Simulation summary

r2SCAN meta-GGA predicts that the zinc beryllium sulfide ZnBeS2 (P3m1, no. 156) (temp. 600 K) has a frequency below which heat is carried (50%) of 67 cm-1 and a frequency below which heat is carried (90%) of 203 cm-1.
r2SCAN meta-GGA predicts that the silver palladium platinum sulfide Ag2PdPt3S8 (P2/m, no. 10) (temp. 300 K) has a frequency below which heat is carried (50%) of 36 cm-1 and a frequency below which heat is carried (90%) of 130 cm-1.
r2SCAN meta-GGA gives the lanthanum magnesium palladium oxide La2MgPdO6 (R-3, no. 148) (temp. 300 K) a frequency below which heat is carried (50%) of 102 cm-1 and a frequency below which heat is carried (90%) of 462 cm-1.
r2SCAN+rVV10 predicts that the aluminum telluride Al2Te5 (C2/m, no. 12) (temp. 600 K) has a frequency below which heat is carried (50%) of 37 cm-1 and a frequency below which heat is carried (90%) of 103 cm-1.
r2SCAN+rVV10 gives the scandium vanadium telluride Sc2VTe4 (Cm, no. 8) (temp. 300 K) a frequency below which heat is carried (50%) of 44 cm-1 and a frequency below which heat is carried (90%) of 82 cm-1.
r2SCAN meta-GGA gives the erbium beryllium chromium sulfide Er3BeCrS7 (P63, no. 173) (temp. 300 K) a frequency below which heat is carried (50%) of 38 cm-1 and a frequency below which heat is carried (90%) of 167 cm-1.
r2SCAN meta-GGA predicts that beta-Mg2SiO4 (temp. 600 K) has a frequency below which heat is carried (50%) of 120 cm-1 and a frequency below which heat is carried (90%) of 285 cm-1.
r2SCAN meta-GGA gives CaZnO2 (Pnma) (at 300 K) a frequency below which heat is carried (50%) of 127 cm-1 and a frequency below which heat is carried (90%) of 298 cm-1.
r2SCAN+U predicts that ramsdellite MnO2 (Pnma, no. 62) (temp. 600 K) has a frequency below which heat is carried (50%) of 132 cm-1 and a frequency below which heat is carried (90%) of 305 cm-1.
r2SCAN+U gives ZnMnF6 (R-3) (at 600 K) a frequency below which heat is carried (50%) of 61 cm-1 and a frequency below which heat is carried (90%) of 188 cm-1.
r2SCAN+U predicts that the copper iron aluminum oxide Cu2FeAlO4 (P-3m1, no. 164) (temp. 300 K) has a frequency below which heat is carried (50%) of 74 cm-1 and a frequency below which heat is carried (90%) of 268 cm-1.
r2SCAN meta-GGA predicts that KLaP2S6 (P21/c, no. 14) (temp. 300 K) has a frequency below which heat is carried (50%) of 32 cm-1 and a frequency below which heat is carried (90%) of 63 cm-1.
r2SCAN meta-GGA gives Al11O15N (P1) (at 300 K) a frequency below which heat is carried (50%) of 111 cm-1 and a frequency below which heat is carried (90%) of 219 cm-1.
r2SCAN meta-GGA predicts that NaGeTaO5 (C2/c, no. 15) (temp. 300 K) has a frequency below which heat is carried (50%) of 59 cm-1 and a frequency below which heat is carried (90%) of 467 cm-1.
r2SCAN meta-GGA gives LaSiBO5 stillwellite (P31, no. 144) (temp. 600 K) a frequency below which heat is carried (50%) of 64 cm-1 and a frequency below which heat is carried (90%) of 586 cm-1.
r2SCAN meta-GGA gives PrPS4 (I41/acd, no. 142) (temp. 300 K) a frequency below which heat is carried (50%) of 31 cm-1 and a frequency below which heat is carried (90%) of 62 cm-1.
r2SCAN+rVV10 predicts that Sr3TeSe2 (P-3m1, no. 164) (temp. 300 K) has a frequency below which heat is carried (50%) of 67 cm-1 and a frequency below which heat is carried (90%) of 117 cm-1.
r2SCAN meta-GGA gives chalcopyrite CuBS2 (temp. 300 K) a frequency below which heat is carried (50%) of 54 cm-1 and a frequency below which heat is carried (90%) of 101 cm-1.
r2SCAN meta-GGA predicts that D019 Ti3In (P63/mmc, no. 194) (temp. 600 K) has a frequency below which heat is carried (50%) of 85 cm-1 and a frequency below which heat is carried (90%) of 192 cm-1.
r2SCAN+rVV10 predicts that ScSbS3 (P21/m) (at 600 K) has a frequency below which heat is carried (50%) of 40 cm-1 and a frequency below which heat is carried (90%) of 130 cm-1.
r2SCAN+rVV10 predicts that 2H-WTe2 (P63/mmc) (at 600 K) has a frequency below which heat is carried (50%) of 49 cm-1 and a frequency below which heat is carried (90%) of 86 cm-1.
r2SCAN+rVV10 predicts that the copper manganese tin telluride Cu2MnSnTe4 (I-42m, no. 121) (temp. 300 K) has a frequency below which heat is carried (50%) of 30 cm-1 and a frequency below which heat is carried (90%) of 68 cm-1.
r2SCAN meta-GGA predicts that intermetallic WAl12 (Im-3, no. 204) (temp. 600 K) has a frequency below which heat is carried (50%) of 78 cm-1 and a frequency below which heat is carried (90%) of 246 cm-1.
r2SCAN+U gives CeOCl (P4/nmm, no. 129) (temp. 600 K) a frequency below which heat is carried (50%) of 79 cm-1 and a frequency below which heat is carried (90%) of 363 cm-1.